[DFT-PBEsol] lone Bi adatom on stepped Pd(111) at the B step (triangular microfacet) (remark: the program warned about an electronic state): energy at the step's foot relative to the terrace = -0.875 eV
[DFT-HSE06] O vacancy near the amorphous La2O3/amorphous HfO2 interface, 2.3 Å from interface 1 in a-HfO2, coordinated by 3 Hf, EF at the a-La2O3 VBM, chemical potential referenced to O2 molecules (remark: one site in one model; not checked against measurements): formation energy (charge +1) = 2.07 eV, formation energy (charge 0) = 5.65 eV
[DFT-r2SCAN] amorphous In-Zn-O with In:Zn = 1:2, O atom (bonded to 2 In and 1 Zn at 2.02 to 2.20 Å), pristine structure from quench run 7 (remark: such values missed their lab check; a learned potential made the glass): quadrupole coupling C_Q of ¹⁷O = 3.34 MHz, field-gradient asymmetry η = 0.69
[DFT-r2SCAN] O_i near the SiO2/Si-strained Si0.75Ge0.25(110) interface, 0.3 Å into the amorphous SiO2 from interface 1, bonded to 2 Si at charge 0 (remark: one site in one model; shallow levels aren't counted; the defect moves or rebonds away from this site): stable charge across the gap of Si0.75Ge0.25 = 0.00 e